Simulation summary

| compound | space group | system | functional | result |
|---|---|---|---|---|
| zincblende gallium arsenide | - | - | phonons at Γ and the response to a field (r2SCAN+rVV10) | ε_static as supplied to AMSET 13.4; effective POP energy 36 meV |
| MnGe₂ | I4/mcm, #140 | - | r2SCAN meta-GGA | maximum atomic magnetic moment μ_max 2.70 Bohr magnetons; μ_0M_s 0.00 T; unsigned degree of spin polarisation at E_F 0.00 %; E(lowest non-FM order) − E(FM) -18 meV per magnetic atom |
| ZnInGaSe4 | I-4 | gap: own, wavelength: 589, thickness: 500 | r2SCAN with independent particles and r2SCANh's gap, at long wavelengths | n(0) (IPA) 2.57; zero-frequency birefringence at the independent-particle level 0.025 |
| MnFeGa | Pnma, #62 | (103) facet | r2SCAN meta-GGA | vacuum work function 4.36 eV |
| Y₂FeCrO₆ | P2₁/c, #14 | - | r2SCAN+U | enthalpy of formation -3.04 eV per atom |
| HfZr₅N₆ | C2/m, #12 | - | r2SCAN meta-GGA | lowest plasma energy E_p over electric-field directions 7.55 eV; ratio of the two largest principal plasma energies (smaller/larger) 0.97; α_sol (flat surface) 10 %; luminous transmittance in daylight (10 nm film) 65 %; plasmonic quality factor −ε_1/ε_2 at 633 nm 9.63; reflectivity R(λ = 633 nm) 95 % |
| Ti₂WIn | P4/mmm, #123 | - | r2SCAN meta-GGA | bulk modulus K 145 GPa |
| Mg₁₄ZnBi | P-6m2, #187 | - | r2SCAN meta-GGA | magnetization M 0.00 Bohr magnetons per atom |